Computed values

crystal	space group	functional	result
Nb₂W₂MoC₅	P3m1, trigonal	PET-OMat-S (machine-learned potential)	Voigt–Reuss–Hill shear modulus 183.3 GPa; Hill-averaged Young's modulus 462.2 GPa; C11 560.9 GPa; C12 191.7 GPa; C13 163.3 GPa; C33 753.8 GPa
Ge₅SnS₄Se₂	P-3m1, trigonal	PET-OMAD-S (machine-learned potential)	Voigt–Reuss–Hill shear modulus 31.20 GPa; Hill-averaged Young's modulus 80.71 GPa; C11 102.9 GPa; C12 31.79 GPa; C13 56.63 GPa; C33 93.00 GPa
VTaNbIr	F-43m, cubic	PET-OMAD-S (machine-learned potential)	Voigt–Reuss–Hill shear modulus 97.78 GPa; Hill-averaged Young's modulus 256.2 GPa; C11 365.8 GPa; C12 154.8 GPa; C44 92.94 GPa; Poisson's ratio from the Hill-averaged bulk and shear moduli 0.310
Ta₅Fe	Cmmm, orthorhombic	MACE-MPA-0 (machine-learned potential)	Voigt–Reuss–Hill shear modulus 55.61 GPa; Hill-averaged Young's modulus 153.8 GPa; Poisson's ratio from the Hill-averaged bulk and shear moduli 0.383; longitudinal sound speed in the polycrystalline material 4.323 km/s; transverse sound velocity v_t of the polycrystalline aggregate 1.883 km/s; Debye temperature from elastic constants 246.4 K
WSi	P4/nmm	PET-OMAD-S (machine-learned potential)	Voigt–Reuss–Hill shear modulus 140.9 GPa; Hill-averaged Young's modulus 351.8 GPa; C11 334.1 GPa; C12 193.7 GPa; C13 159.3 GPa; C33 404.7 GPa
InGaSeTe	P3m1, trigonal	DFT (LDA)	Voigt–Reuss–Hill shear modulus 16.05 GPa; Hill-averaged Young's modulus 40.80 GPa; C11 72.25 GPa; C12 21.68 GPa; C13 14.24 GPa; C33 38.03 GPa
ZrPtPd₂	P4/mmm, tetragonal	DFT-PBEsol	Voigt–Reuss–Hill shear modulus 97.81 GPa; Hill-averaged Young's modulus 254.8 GPa; C11 313.4 GPa; C12 178.1 GPa; C13 160.0 GPa; C33 311.7 GPa
MgCu2InGaS5	Cm	PET-OMat-S (machine-learned potential)	Voigt–Reuss–Hill shear modulus 26.26 GPa; Hill-averaged Young's modulus 69.46 GPa; max. Γ phonon freq. (computed cell) 376.3 cm⁻¹; alloy formation enthalpy from the Cm parent compounds MgCu₂In₂S₅ and MgCu₂Ga₂S₅ 3.544 meV per atom; Poisson's ratio from the Hill-averaged bulk and shear moduli 0.323; longitudinal sound speed in the polycrystalline material 5.042 km/s
CaCu₂Sn₂	C2/m, monoclinic	PET-MAD-S 1.6 (machine-learned potential)	Voigt–Reuss–Hill shear modulus 28.40 GPa; Hill-averaged Young's modulus 74.42 GPa; Poisson's ratio from the Hill-averaged bulk and shear moduli 0.310; longitudinal sound speed in the polycrystalline material 4.028 km/s; transverse sound velocity v_t of the polycrystalline aggregate 2.113 km/s; Debye temperature from elastic constants 254.5 K
BaSr3Pd	Pm-3m	PET-OMAD-S (machine-learned potential)	Voigt–Reuss–Hill shear modulus 12.09 GPa; Hill-averaged Young's modulus 30.15 GPa; C11 41.18 GPa; C12 9.17 GPa; C44 10.01 GPa; Poisson's ratio from the Hill-averaged bulk and shear moduli 0.247
Te₂As₂S	R-3m, rhombohedral	rev-vdW-DF2	Voigt–Reuss–Hill shear modulus 24.46 GPa; Hill-averaged Young's modulus 60.34 GPa; C11 103.9 GPa; C12 23.14 GPa; C13 20.43 GPa
In₂AlPAs₂	P3m1, trigonal	PET-MAD-S 1.6 (machine-learned potential)	Voigt–Reuss–Hill shear modulus 30.95 GPa; Hill-averaged Young's modulus 79.88 GPa; C11 110.6 GPa; C12 43.63 GPa; C13 35.30 GPa; C33 122.1 GPa
MgIn2GeN4	I-4	PET-MAD-S 1.6 (machine-learned potential)	Voigt–Reuss–Hill shear modulus 73.05 GPa; Hill-averaged Young's modulus 187.6 GPa; C11 199.9 GPa; C12 119.2 GPa; C13 116.8 GPa; C33 199.5 GPa
ordered MoAs₁.₇₅P₀.₂₅	P3m1, trigonal	DFT-PBEsol	Voigt–Reuss–Hill shear modulus 57.81 GPa; Hill-averaged Young's modulus 149.6 GPa; max. Γ phonon freq. (computed cell) 420.6 cm⁻¹; alloy formation enthalpy from the P-6m2 parent compounds MoAs₂ and MoP₂ 6.479 meV per atom; Poisson's ratio from the Hill-averaged bulk and shear moduli 0.294; longitudinal sound speed in the polycrystalline material 5.260 km/s
V6TaMo	P4/mmm	PET-OMAD-S (machine-learned potential)	Voigt–Reuss–Hill shear modulus 19.98 GPa; Hill-averaged Young's modulus 57.74 GPa; C11 200.9 GPa; C12 184.7 GPa; C13 139.8 GPa; C33 240.1 GPa
Mg2Cd3Se2Te3	Imm2	SevenNet-l3i5 (machine-learned potential)	Voigt–Reuss–Hill shear modulus 12.66 GPa; Hill-averaged Young's modulus 33.94 GPa; Poisson's ratio from the Hill-averaged bulk and shear moduli 0.341; longitudinal sound speed in the polycrystalline material 3.341 km/s; transverse sound velocity v_t of the polycrystalline aggregate 1.643 km/s; Debye temperature from elastic constants 171.6 K
Sc₂SnSe₄	Fd-3m, cubic	PET-MAD-S 1.6 (machine-learned potential)	Voigt–Reuss–Hill shear modulus 3.24 GPa; Hill-averaged Young's modulus 9.53 GPa; C11 57.53 GPa; C12 47.47 GPa; C44 2.40 GPa; Poisson's ratio from the Hill-averaged bulk and shear moduli 0.469
La₂AuO₂	I4/mmm, tetragonal	MACE-MPA-0 (machine-learned potential)	Voigt–Reuss–Hill shear modulus 33.03 GPa; Hill-averaged Young's modulus 85.89 GPa; C11 136.8 GPa; C12 53.56 GPa; C13 42.83 GPa; C33 101.6 GPa
MgGa2HfO6	R3	MACE-MPA-0 (machine-learned potential)	Voigt–Reuss–Hill shear modulus 70.32 GPa; Hill-averaged Young's modulus 183.8 GPa; C11 285.8 GPa; C12 133.7 GPa; C13 89.29 GPa; C33 244.4 GPa
CaAgI₅Br	P1, triclinic	PET-OMAD-S (machine-learned potential)	Voigt–Reuss–Hill shear modulus 5.82 GPa; Hill-averaged Young's modulus 15.48 GPa; Poisson's ratio from the Hill-averaged bulk and shear moduli 0.331; longitudinal sound speed in the polycrystalline material 2.171 km/s; transverse sound velocity v_t of the polycrystalline aggregate 1.090 km/s; Debye temperature from elastic constants 109.7 K
ZrMoW4	F-43m	PET-OMAD-S (machine-learned potential)	Voigt–Reuss–Hill shear modulus 92.44 GPa; Hill-averaged Young's modulus 246.1 GPa; C11 344.5 GPa; C12 191.5 GPa; C44 104.9 GPa; Poisson's ratio from the Hill-averaged bulk and shear moduli 0.331
SrCa₃Sn₂O₈	Pm, monoclinic	DFT-HSE06	Voigt–Reuss–Hill shear modulus 65.57 GPa; Hill-averaged Young's modulus 167.8 GPa; max. Γ phonon freq. (computed cell) 628.0 cm⁻¹; alloy formation enthalpy from the Pbam parent compounds Ca₂SnO₄ and Sr₂SnO₄ 6.400 meV per atom; Poisson's ratio from the Hill-averaged bulk and shear moduli 0.279; longitudinal sound speed in the polycrystalline material 6.509 km/s
Sr₄Mg₄SiGe₃	Pm, monoclinic	PET-OMAD-S (machine-learned potential)	Voigt–Reuss–Hill shear modulus 31.99 GPa; Hill-averaged Young's modulus 76.20 GPa; max. Γ phonon freq. (computed cell) 262.1 cm⁻¹; alloy formation enthalpy from the Pnma parent compounds SrMgSi and SrMgGe -0.168 meV per atom; Poisson's ratio from the Hill-averaged bulk and shear moduli 0.191; longitudinal sound speed in the polycrystalline material 4.671 km/s
PdPtS₂	Pmmm, orthorhombic	DFT-PBEsol	Voigt–Reuss–Hill shear modulus 26.35 GPa; Hill-averaged Young's modulus 74.02 GPa; Poisson's ratio from the Hill-averaged bulk and shear moduli 0.405; longitudinal sound speed in the polycrystalline material 4.460 km/s; transverse sound velocity v_t of the polycrystalline aggregate 1.785 km/s; Debye temperature from elastic constants 228.2 K
Ca₃Al₄Sn₂	P-62m, hexagonal	MACE-MPA-0 (machine-learned potential)	Voigt–Reuss–Hill shear modulus 22.30 GPa; Hill-averaged Young's modulus 57.61 GPa; C11 70.86 GPa; C12 34.54 GPa; C13 31.60 GPa; C33 77.91 GPa
BaMgAg₂Au	Imm2, orthorhombic	PET-MAD-S 1.6 (machine-learned potential)	Voigt–Reuss–Hill shear modulus 14.70 GPa; Hill-averaged Young's modulus 40.03 GPa; Poisson's ratio from the Hill-averaged bulk and shear moduli 0.361; longitudinal sound speed in the polycrystalline material 2.960 km/s; transverse sound velocity v_t of the polycrystalline aggregate 1.380 km/s; Debye temperature from elastic constants 158.8 K
VMoF6	R-3	MACE-MPA-0 (machine-learned potential)	Voigt–Reuss–Hill shear modulus 29.34 GPa; Hill-averaged Young's modulus 72.00 GPa; C11 75.39 GPa; C12 7.63 GPa; C13 40.95 GPa; C33 87.70 GPa
GaAl₃As₂BiSb	Cm, monoclinic	PET-OMAD-S (machine-learned potential)	Voigt–Reuss–Hill shear modulus 27.42 GPa; Hill-averaged Young's modulus 70.40 GPa; max. Γ phonon freq. (computed cell) 341.0 cm⁻¹; alloy formation enthalpy from the Cm parent compounds GaAl₃As₂Sb₂ and GaAl₃As₂Bi₂ 2.629 meV per atom; Poisson's ratio from the Hill-averaged bulk and shear moduli 0.284; longitudinal sound speed in the polycrystalline material 4.277 km/s
LaInSi2	P-3m1	PET-MAD-S 1.6 (machine-learned potential)	Voigt–Reuss–Hill shear modulus 29.71 GPa; Hill-averaged Young's modulus 77.11 GPa; C11 109.9 GPa; C12 43.15 GPa; C13 44.76 GPa; C33 89.39 GPa
Ti₃WN₂	Imm2, orthorhombic	PET-OMat-S (machine-learned potential)	Voigt–Reuss–Hill shear modulus 85.03 GPa; Hill-averaged Young's modulus 222.7 GPa; Poisson's ratio from the Hill-averaged bulk and shear moduli 0.309; longitudinal sound speed in the polycrystalline material 6.255 km/s; transverse sound velocity v_t of the polycrystalline aggregate 3.287 km/s; Debye temperature from elastic constants 471.6 K
Co₃IrSb₄Te₄	R3, rhombohedral	SevenNet-0 (machine-learned potential)	Voigt–Reuss–Hill shear modulus 31.11 GPa; Hill-averaged Young's modulus 84.94 GPa; max. Γ phonon freq. (computed cell) 166.9 cm⁻¹; alloy formation enthalpy from the P213 parent compounds IrSbTe and CoSbTe -0.632 meV per atom; Poisson's ratio from the Hill-averaged bulk and shear moduli 0.365; longitudinal sound speed in the polycrystalline material 4.062 km/s
Co₂Al₂SiGe	Imma, orthorhombic	SevenNet-l3i5 (machine-learned potential)	Voigt–Reuss–Hill shear modulus 33.26 GPa; Hill-averaged Young's modulus 92.21 GPa; max. Γ phonon freq. (computed cell) 358.4 cm⁻¹; alloy formation enthalpy from the P4/nmm parent compounds CoAlGe and CoAlSi -4.134 meV per atom; Poisson's ratio from the Hill-averaged bulk and shear moduli 0.386; longitudinal sound speed in the polycrystalline material 5.744 km/s